DFT (LDA) run on (Zn, Mo) co-doped monoclinic ZrO2 (P21/c) with 6.25% Zn and 6.25% Mo on the cation sites, unstressed, disorder represented by a single Zr28Zn2Mo2O64 quasirandom cell (remark: not checked against measurements) finished: mean high-frequency relative permittivity = 5.60